DFT results

We ran r2SCAN meta-GGA on Br trapped at a vacancy of Al in TiAlN2 [I41/amd] (Br next to 6 N and 3 Ti and 1 Al, one Ti atom moved from its own site to a site of Al) and found that its shortest Br-N distance is 2.23 Å, its shortest Br-Ti distance is 2.45 Å, its shortest Br-Al distance is 2.71 Å and its distance of Br from the nearest ideal Ti site (a vacated one) is 0.51 Å.